{"compound": "Si(100)-(2×1):Cl with one Cl per dimer Si atom", "system": "one impact of a neutral 50 eV Kr atom, θ_i = 0°, b = 1.91 Å from Si at −1.2 Å and 0.14 Å from Si at −2.5 Å relative to the top, T_slab = 0 K", "method": "r2SCAN molecular dynamics", "remark": "one trajectory, not a mean", "minimum projectile–Cl separation during the impact [Å]": 2.64, "minimum projectile–Si separation during the impact [Å]": 1.63, "largest recoil energy imparted to any one silicon atom of the target [eV]": 25.80, "largest recoil energy imparted to any one chlorine atom of the target [eV]": 0.43}